First-principles data

GGA-PBEsol run on tetragonal intermetallic PtNi₄ (I4/m, #87) finished: density of states within about 0.2 eV of the Fermi energy = 1.487 states/eV per atom, degree of spin polarisation around EF = -73.37 %, largest local magnetic moment (spin contribution) = 0.667 μ_B
HSE06 hybrid DFT run on monoclinic BaCoTaO₅ (barium cobalt tantalum oxide) (C2/c, #15), neutral Co vacancy, supercell size: 32 atoms finished: computed widest DOS gap near the Fermi level EF = 2.260 eV, computed HOMO-LUMO gap = 2.260 eV, total spin magnetic moment of the cell = 15 μ_B, largest local magnetic moment (spin contribution) = 3.209 μ_B